Computed values

interstitial H near the interface of h-BN on monolayer WSe2, 0.5 Å into the monolayer WSe2 from interface 2, bonded to 1 N at charge +1, bonded to 1 B at charge -1 / HSE06+D3(BJ) (remark: one site in one model; a metastable level; includes a wider rearrangement of the stack; not converged with the cell's size; this method missed its lab check; includes rebonding) / vertical level for charge 0 → +1 above the VBM of monolayer WSe₂: 0.27 eV / Franck-Condon relaxation energy in charge state +1 after the vertical transition from 0: 1.31 eV / total mass-weighted displacement, +1/0: 3.5 amu^½ Å